Computed values

Compound & Space group & Theory & Remark & Energy of mixing from K2PbPCl and K2PbPBr in the Cmmm structure [meV/atom] \\
\hline
Pb₂K₄P₂BrCl & Immm, no. 71 & r2SCAN meta-GGA & doubtful: the cell and its end members may not have kept one structure & -2.000 \\